DFT results

At the r²SCAN level, orthorhombic Cr₃Pd₂ (Fmmm, #69) shows a density of states within about 0.4 eV of the Fermi level of 1.006 states/eV per atom.

At the r²SCAN level, tetragonal Cs₂SbOCl₅ (I4mm, #107) shows a density of 3.519 g/cm³, a mean distance to the nearest neighbour of 2.583 Å, a lattice constant a of 7.172 Å, a lattice constant c of 10.65 Å and a mean distance from the Sb site to its first shell of neighbours of 1.836 Å.